At the PBEsol on HSE06 geometries level, interstitial H (charge -1; 2.0 Å into the amorphous Al2O3 from the interface; nearest its centre are H at 0.0 Å, Al at 1.6 Å and Al at 2.0 Å) in a stack of all-amorphous ZrO₂-on-Al₂O₃ stack (remark: atoms' shifts narrowly missed their lab check; one small model of the interface; includes a wider rearrangement of the stack) shows an initial-state Al 2p XPS shift produced by the defect at a single atomic site 2.7 Å from its center of -0.58 eV, a defect-induced O 1s XPS binding energy shift in the initial-state approximation, averaged over 2 atoms located 2.7 Å from the center of the defect of -0.45 eV, an initial-state O 1s XPS shift produced by the defect at a single atomic site 2.9 Å from its center of -0.13 eV, an initial-state Al 2p XPS shift produced by the defect at a single atomic site 3.0 Å from its center of -0.64 eV, an initial-state O 1s XPS shift produced by the defect at a single atomic site 3.1 Å from its center of -0.15 eV and an initial-state Al 2p XPS shift produced by the defect at a single atomic site 3.1 Å from its center of 0.01 eV.